Simulation summary

[PET-OMat] CeIrSi (#62), temperature: 1200: mean linear thermal expansion coefficient from 300 to 1200 K by molecular dynamics with a universal interatomic potential = 22.9 ppm/K
[PET-MAD] half-Heusler MgCuSn, temperature: 1200: mean linear thermal expansion coefficient from 300 to 1200 K by molecular dynamics with a universal interatomic potential = 19.8 ppm/K, max-to-min spread Δα of the unit-cell axial expansivities between 300 and 1200 K in MD simulations using a universal potential = 0.0 ppm/K
[PET-MAD] AcI3 (P63/m), temperature: 1200: mean linear thermal expansion coefficient from 300 to 1200 K by molecular dynamics with a universal interatomic potential = 45.5 ppm/K, max-to-min spread Δα of the unit-cell axial expansivities between 300 and 1200 K in MD simulations using a universal potential = 76.3 ppm/K
[PET-MAD] Sc5Mg3Rh2Cd2 (F-43m), temperature: 1200: mean linear thermal expansion coefficient from 300 to 1200 K by molecular dynamics with a universal interatomic potential = 14.3 ppm/K, max-to-min spread Δα of the unit-cell axial expansivities between 300 and 1200 K in MD simulations using a universal potential = 0.0 ppm/K
[PET-MAD] TlVWO6 (Ima2), temperature: 1200: mean linear thermal expansion coefficient from 300 to 1200 K by molecular dynamics with a universal interatomic potential = 5.9 ppm/K
[PET-MAD] LaPt3Be2 (#191), temperature: 1200: mean linear thermal expansion coefficient from 300 to 1200 K by molecular dynamics with a universal interatomic potential = 11.5 ppm/K, max-to-min spread Δα of the unit-cell axial expansivities between 300 and 1200 K in MD simulations using a universal potential = 3.3 ppm/K
[PET-MAD] Th2AgAuIn2 (#186), temperature: 1200: mean linear thermal expansion coefficient from 300 to 1200 K by molecular dynamics with a universal interatomic potential = 9.7 ppm/K, max-to-min spread Δα of the unit-cell axial expansivities between 300 and 1200 K in MD simulations using a universal potential = 5.6 ppm/K
[PET-MAD, by classical dynamics] MgOsGe2 (#63), temperature: 1200: mean linear thermal expansion coefficient from 300 to 1200 K by molecular dynamics with a universal interatomic potential = 20.5 ppm/K